DFT results

Formula; Space group; Theory; Electronic band gap at the r2SCAN level without SOC [eV]
BaPdO2; Cmcm; r2SCAN; 1.03